Within DFT-LDA, Zr2CoNi3Si4 (C222) is found to have a density of states within about 0.4 eV of the Fermi energy of 0.630 states/eV per atom, a DOS spin polarization near EF of -1.68 % and a largest single-site spin moment (m_max) of 0.444 μ_B.

A neutral carbon vacancy defect in TiNbCN (P4/mmm, no. 123) (32-atom cell) was studied in DFT (PBEsol), where its density of states within about 0.4 eV of the Fermi energy equals 0.398 states/eV per atom.